Calculated properties

We ran DFT-HSE06 on diffusion of the Sn_Si-V_Si complex in Si (path: the lowest for long-range travel, charge -1) (remark: the same calculation in r2SCAN missed its lab check) and found that its lowest eigenvalue of the saddle-point elastic dipole tensor relative to the orientation-averaged ground state (positive for lattice expansion) is -16.3 eV, its ΔP2 (ΔP1 ≤ ΔP2 ≤ ΔP3), principal values of the saddle-point elastic dipole minus the orientation-averaged ground-state dipole, positive = expansive is 0.8 eV and its largest principal value of the saddle-point elastic dipole tensor relative to the orientationally averaged ground-state dipole tensor (positive for lattice expansion) is 6.6 eV.
When the Si(OSiH3)⁻ + H dissociation channel of electron attachment to an isolated SiH(OSiH3) molecule is calculated with CCSD(T)//ωB97X-D3(BJ) (remark: not checked against measurements), the reaction threshold energy from thermochemistry at 0 K is 2.38 eV.
We ran HSE06 + transition-state theory with r2SCAN prefactors on an O vacancy in amorphous InGaZnO4 of low density (5.53 g/cm³) (168-atom sample no. 2) (remark: a learned potential made the glass; not checked against measurements) and found that its common logarithm of the defect's effective diffusion coefficient in cm² s⁻¹, 100 °C, EF = EC, trapping at charge 0 included is -23.2, its common logarithm of the defect's effective diffusion coefficient in cm² s⁻¹, 200 °C, EF = EC, trapping at charge 0 included is -18.8, its common logarithm of the defect's effective diffusion coefficient in cm² s⁻¹, 300 °C, EF = EC, trapping at charge 0 included is -16.0 and its common logarithm of the defect's effective diffusion coefficient in cm² s⁻¹, 400 °C, EF = EC, trapping at charge 0 included is -14.0.
When the reaction [C2H3O2]* + Ru(tmm)(CO)3 → [C2H3O2]Ru(tmm)(CO)2* + CO (Ru(tmm)(CO)3 = tricarbonyl(trimethylenemethane)ruthenium) at a full inhibitor layer of acetic acid (bound by AcOH + OH* → C2H3O2* + H2O; 6.7 per nm²), less one molecule per cell, on amorphous HfO2 film surface with an areal OH density of 6.7/nm² (A = 1.19 nm², P = 10 Pa) is calculated with transition-state theory on optB88-vdW//r2SCAN+rVV10 (remark: not checked against measurements; an unconfirmed saddle; one patch of a glass that a learned potential made; with estimated vibrations), the base-10 logarithm of the per-site net rate in s⁻¹ at 150 °C, assuming no competing reactions is -13.2, the base-10 logarithm of the per-site net rate in s⁻¹ at 250 °C, assuming no competing reactions is -10.8 and the base-10 logarithm of the per-site net rate in s⁻¹ at 350 °C, assuming no competing reactions is -9.1.
We ran RPBE ΔSCF on r2SCAN+rVV10 geometries on a Cl atom (bonded to Ti of the surface) of reacted Si(nPr)Cl3 (split into C3H7Cl2Si (on Ti) and Cl (on Ti)) on bare TiN(100) (coverage 0.86 per nm²) (remark: its lab check passed, but had no case like this; other products may be lower) and found that its Cl 2p3/2 binding energy (referenced to the Fermi level, calibrated to one measured line) is 198.06 eV.
We ran DFT-r2SCAN on 1/2[11-1](112) slip in cubic CuPd (Pm-3m) (remark: not checked against measurements) and found that its unstable stacking fault energy γ_usf with relaxation only normal to the slip plane is 495 mJ/m², its position of the unstable stacking fault as a fraction of the slip vector (normal relaxation only) is 0.5, its theoretical shear strength from the maximum slope of the γ-surface slip path, with relaxation only perpendicular to the slip plane is 6.49 GPa and its generalized stacking fault energy (GSFE) at the end of the slip path, relaxed only normal to the fault plane is 207 mJ/m².
We ran RPBE//rev-vdW-DF2 on the reaction N2O* → N2* + O* on Ru(0001) precovered with 7.9 CO per nm² (1.02 nm² cell) and found that its Ea of the reverse step, with the products adsorbed apart as the reference is 2.67 eV, its apparent activation energy relative to the gas-phase reactant is 1.22 eV and its ΔETS relative to the clean surface (gas-phase reference for both) is 1.35 eV.
We ran r2SCAN-D4//ωB97X-D3(BJ) on the reactant complex of the gas-phase abstraction Ru(chd)(CO)3 + H → Ru(cyclo[CH2CHCHCHCHCH])(CO)3 + H2 (doublet; chd: 1,3-cyclohexadiene) (remark: not checked against measurements) and found that its enthalpy relative to the separated reactants at 298 K is -101.7 kJ mol⁻¹.
When the gas-phase reaction ScCl3(OMe2) → ScCl3 + Me2O is calculated with PBE0-D3(BJ), the R(Sc-O_LG) in the reactant, LG = leaving group is 2.130 Å, the total bond order to the leaving ligand (Wiberg-Mayer analysis) is 0.36, the relaxed force constant of the dissociating bond is 121 N/m, the total Bader charge of the departing ligand in the reactant complex is 0.08 e and the electronic dissociation energy with fragments kept at their geometries in the reactant is 158 kJ mol⁻¹.
When B3 (zinc blende) AlN substitutionally doped with 4.17 cation% Mg and 4.17 anion% O (no applied stress, one SQS realization with cell contents Al46Mg2N46O2) is calculated with HSE06 on r2SCAN+rVV10 geometries (remark: not checked against measurements), the relative energy (wurtzite phase = 0) is 54.7 meV per formula unit.
When an In atom (neighbours O at 2.08, 2.15, 2.17, 2.19, 2.21 and 2.28 Å; nearest metal Ga at 3.00 Å; 4.9 Å from the defect) at an O vacancy (charge +1; the missing O was bonded to 1 In, 1 Ga and 1 Zn; nearest metals Ga at 1.9 Å, In at 2.1 Å, Zn at 2.1 Å, Zn at 3.4 Å and Ga at 3.5 Å) in non-crystalline In–Ga–Zn oxide with [In]:[Ga]:[Zn] = 1:2:1 is calculated with LAK on r2SCAN geometries (remark: a learned potential made the glass; this form is never the stable one in HSE06), the s contribution to the local spin moment in the PAW sphere is 0.003 electrons, the p-projected spin density integrated over the atomic PAW sphere is 0.003 electrons and the d-orbital spin population in the atom's PAW sphere is 0.002 electrons.
We ran harmonic transition-state theory on r2SCAN+rVV10//rev-vdW-DF2 on the reaction Mo((CH3)3CN)2(N(CH3)2)* → Mo((CH3)3CN)2* + N(CH3)2* on Mo(321) (remark: the same calculation in rev-vdW-DF2 missed its lab check on barriers) and found that its log10 kf(200 °C) in s⁻¹ is 7.7, its log10 kf(300 °C) in s⁻¹ is 8.7, its log10 kf(400 °C) in s⁻¹ is 9.5 and its lg(k_rev/s⁻¹) at 300 °C, site-normalised, unit coverages is -3.6.
We ran HSE06 (partly with r2SCAN force constants) + T-matrix and Boltzmann transport on bismuth incorporated on the gallium sublattice in GaN (neutral defects, 1 × 10²⁰ cm⁻³, directionally averaged) (remark: the same calculation in r2SCAN missed its lab check) and found that its κ_lat at 300 K with the defects modeled as pure mass disorder is 106 W/m·K and its LTC at 300 K with the defect modelled solely by changes in interatomic force constants is 98.1 W/m·K.
We ran ωB97X-D3(BJ) on gaseous Mo(NH2) (name: amidomolybdenum) (remark: a structure keeps a stray imaginary mode) and found that its harmonic frequency ω_2 (of 6 modes, lowest first) is 584 cm-1, its harmonic frequency ω_3 (of 6 modes, lowest first) is 636 cm-1, its harmonic frequency ω_4 (of 6 modes, lowest first) is 1556 cm-1, its harmonic frequency ω_5 (of 6 modes, lowest first) is 3577 cm-1 and its harmonic frequency ω_6 (of 6 modes, lowest first) is 3669 cm-1.
We ran transition-state theory on ωB97M-V//r2SCAN+rVV10 on Mo(CO)6 adsorbed on a full inhibitor layer of CF3COOH (bound by CF3COOH + OH* → C2O2F3* + H2O; 3.6 per nm²), less one molecule per cell, on amorphous Al2O3 film surface with an areal OH density of 7.2/nm² (supercell area of 1.11 nm²) (remark: not checked against measurements; one patch of a glass that a learned potential made; the slab has a lower form; with estimated vibrations) and found that its Ea(molecular desorption, 250 °C) in the Arrhenius rate law is 1.07 eV, its log10 of the rate coefficient for molecular desorption in s⁻¹ at 150 °C is 4.0, its log10 of the rate coefficient for molecular desorption in s⁻¹ at 250 °C is 6.4 and its log10 of the rate coefficient for molecular desorption in s⁻¹ at 350 °C is 8.1.
When the fcc Ir(111) / one sheet of 2H-TaS2 / fcc Ir(111) junction (listed from the bottom up, matched at 13:9:13 surface cells, strained by up to 1%, each crystal's close-packed rows turned from the last one's by 14° then 14°, the two leads twinned, taking the sheet's zigzag rows) is calculated with LAK + Landauer transport (remark: the same calculation in r2SCAN missed its lab check on sharp joins of pure metals; an idealized interface), the resistance-area product is 3.82 fΩ m², the ⟨R⟩, average electron reflection probability is 87.5 % and the Landauer conductance per unit cross-sectional area is 0.2289 ×10¹⁵ S/m².
When Ni on Ga's site in β-Ga2O3 (C2/m) (on the 4i site with 6 O neighbours at a mean 2.00 Å, with the pure elements as reservoirs) is calculated with r2SCAN with HSE06 band edges (remark: not checked against measurements), the defect formation energy E^f for a mid-gap Fermi level is 3.03 eV and the equilibrium charge state for a mid-gap Fermi level is 0.00 e.
We ran optB86b-vdW on a parallel bilayer of GaSe-type AlTe on InSe in AbbA CaaC stacking (sites lettered from the bottom, anions in capitals, strained to a common lattice) (remark: not checked against measurements; sensitive to the choice of valence shells) and found that its relative stacking energy (AbbA BccB set to zero) is 1.13 meV per unit cell and its interlayer distance between facing atomic planes is 3.226 Å.
When a vacancy of O in HfSiO4 (I41/amd) (charge 0) is calculated with DFT-r2SCAN (remark: the vacancy's electrons may be shared out unevenly), the mean QTAIM charge q(O) of 2 atoms 3.0 Å from the centre of the defect is -1.48 e, the net Bader charge of one silicon atom located 3.3 Å from the centre of the defect is 3.19 e, the mean QTAIM charge q(O) of 2 atoms 3.4 Å from the centre of the defect is -1.48 e and the net Bader charge of one silicon atom located 3.9 Å from the centre of the defect is 3.18 e.
We ran r2SCAN + one-dimensional multiphonon theory with HSE06 coupling on an interstitial carbon atom in beta-Si3N4 (spin state with total moment 1 μB for defect charge -3 and 0 μB for defect charge -4, metastable form of the defect at charge -3) (remark: one charge is never the lowest (negative U); the same atoms are lower as another defect; an unsure charge correction; from an extrapolated curve; other routes probably dominate; such values missed their lab check badly, and real capture can be far faster) and found that its hole-capture cross section of the -4 charge state at 300 K, direct multiphonon process is 1.2e-20 cm².
When NiCp2 adsorbed on Ni/Si-terminated NiSi(111) is calculated with r2SCAN+rVV10//rev-vdW-DF2 (remark: the same calculation in rev-vdW-DF2 missed its lab check on binding energies), the adsorption Gibbs free energy ΔG_ads(T, p) at T = 200 °C and p = 10 Pa, harmonic approximation is -0.29 eV, the adsorption Gibbs free energy ΔG_ads(T, p) at T = 300 °C and p = 10 Pa, harmonic approximation is 0.01 eV and the adsorption Gibbs free energy ΔG_ads(T, p) at T = 400 °C and p = 10 Pa, harmonic approximation is 0.31 eV.
When substitutional F on the O site in amorphous Ga-Zn-O (Ga:Zn = 1:5) (O site with original O–Zn bond lengths of 1.89, 1.94, 1.96 and 2.19 Å, EF at the CBM, referenced to ½F2 and ½O2) is calculated with DFT-r2SCAN (remark: a learned potential made the glass; not checked against measurements; one site in one model), the formation energy at charge +1 is -1.05 eV.
We ran r2SCAN+rVV10 on w-GaN:Sc with Sc at 16.7% of cation sites ((0001) thin film under 0% biaxial strain, one quasirandom Ga40Sc8N48 supercell) and found that its mean Bader charge on Ga atoms is 1.65 e, its mean Bader charge on Sc atoms is 1.90 e and its mean Bader charge on N atoms is -1.69 e.
We ran r2SCAN+rVV10 on Al-substituted rutile TiO2 (16-f.u. supercell, 2 Al_Ti, 1 oxygen vacancy) (epitaxial (110) film at a biaxial strain of +1%, most stable of the arrangements tested, Cm phase, in the ideal rutile frame with a ≤ b) (remark: not checked against measurements; the rutile cell can't hold a distortion that may lower it; for one orientation of the dopants; undoped rutile TiO2 comes out much too soft; includes local shifts around the defects) and found that its mean Ti polar displacement along the a axis is 0.036 Å, its polar displacement parallel to b averaged over titanium sites is 0.036 Å and its average c-axis polar displacement of titanium atoms is 0.038 Å.
When one NH3 molecule in non-crystalline sp² BN is calculated with transition-state theory on r2SCAN on r2SCAN+rVV10 geometries (remark: not checked against measurements; the glass is a bond-switching model; may hold only below about 10^-11 Pa; for the intact gas, which may also react with the glass; uncertain by an order of magnitude or more; a real film may be far more permeable; in some cells a lower path may be missing, or the barrier is only a lower bound for its path, or one of the path's saddles is unconfirmed, so the barrier may be too low), the log10 of the permeability coefficient in mol/(m·s·Pa) at infinite dilution and 25 °C, median over 5 simulation cells is -63.7.
When the reaction O-HfBr3* + H2O → O-HfBr2(OH)* + HBr (co-reactant's ligand exchange; following O-H* + HfBr4 → O-HfBr3* + HBr; the grafted Hf is bonded to one O and one OH of the surface) on OH-terminated α-cristobalite SiO2(101), 4.9 single SiOH/nm² (surface supercell of 1.63 nm²) is calculated with transition-state theory on RPBE//r2SCAN+rVV10 (remark: r2SCAN+rVV10 missed its lab check on barriers; the products lie above the transition state), the log10 of the number of barrier crossings per second per free site from the gas at 1 Torr, 200 °C is 0.3, the log10 of the number of barrier crossings per second per free site from the gas at 1 Torr, 300 °C is 0.8, the log10 of the number of barrier crossings per second per free site from the gas at 1 Torr, 400 °C is 1.2, the log k (base 10, s⁻¹) referenced to the adsorbed state, T = 100 °C is 4.4, the log k (base 10, s⁻¹) referenced to the adsorbed state, T = 200 °C is 6.5 and the log k (base 10, s⁻¹) referenced to the adsorbed state, T = 300 °C is 7.8.
When substitutional germanium on the indium site with additional hydrogen in the vicinity of the amorphous Al2O3/bixbyite In2O3(001) interface (in bixbyite In2O3, 3.7 Å from interface 1) is calculated with HISS (remark: one site in one model; shallow levels aren't counted), the charge state stable throughout the bixbyite In2O3 bandgap is 2 e.
When NMe3 adsorbed on bare NiAl(110) (associative (non-dissociative) adsorption at 1.08 nm⁻²) is calculated with rev-vdW-DF2 (remark: the same calculation in r2SCAN+rVV10 missed its lab check), the electronic adsorption energy ΔE_ads, exothermic negative is -1.01 eV.
When H interstitial in amorphous In-Ga-Zn-O (In:Ga:Zn = 3:1:1) (168-atom supercell, sample 4) is calculated with DD-PBE0 (remark: a learned potential made the glass; the activation energy is too high, to judge by measurements), the migration energy for long-range transport measured from the global-minimum site, charge state +1 is 1.10 eV.
We ran r2SCAN+rVV10 on a slab model of the orthorhombic Pca21 ZrO2 (111) surface (free-standing, 3 cation layers) (polar along c, each face carrying 4 H2O per 46 Å² surface cell) (remark: not checked against measurements) and found that its mean metal–OH distance for OH bonded to 1 metal atom at the negative polar face is 2.13 Å, its avg. Bader partial charge of OH (bound to 1 cation, negative polar surface) is -0.68 e, its average bond length of OH coordinated to 2 cations on the negatively polarized surface is 2.21 Å, its mean Bader charge of μ_2-OH on the face at the negative end of the polarization is -0.70 e, its mean Bader charge of H2O bound to no cations (at the polarization's negative face) is -0.01 e and its mean metal–H2O distance for H2O bonded to 1 metal atom at the negative polar face is 2.30 Å.
We ran a collision-limit estimate on ωB97M-V//PBE0-D3(BJ) on the gas-phase reaction Os(CO)3 → Os(CO)2 + CO (remark: not checked against measurements; unsure, as CCSD(T) disagrees; spin-orbit coupling is treated only roughly; a ground state's spin is unsure) and found that its upper-bound log10 k(p→∞) at 200 °C, with k in s⁻¹ is -1.7, its upper-bound log10 k(p→∞) at 300 °C, with k in s⁻¹ is 1.5 and its upper-bound log10 k(p→∞) at 400 °C, with k in s⁻¹ is 3.7.
We ran DFT-r2SCAN on molybdenum incorporated on the calcium sublattice in cubic CaF2 (remark: this charge state isn't settled) and found that its shortest Mo–F bond length, q = +4 is 1.90 Å, its molybdenum displacement from the lattice site in the +4 charge state is 0.04 Å, its shortest Mo–F bond length, q = +3 is 1.98 Å, its molybdenum displacement from the lattice site in the +3 charge state is 0.03 Å, its shortest Mo–F bond length, q = +2 is 2.10 Å and its molybdenum displacement from the lattice site in the +2 charge state is 0.00 Å.